DFT results

Compound, Space group, Method, Remark, Result
antifluorite lithium telluride, -, DFT (PBEsol), -, frequency of the lowest Γ-point optical mode (negative values denote imaginary frequencies) 258.6 cm^-1; average electronic part of the relative permittivity 5.112; zero-frequency electronic refractive index (directional average) 2.261; double refraction (ne − no) 0.000
Ga4As3P, P-43m, PET-OMat-S+D3(BJ) (machine-learned potential), without LO-TO splitting, top zone-centre optical mode 336 cm^-1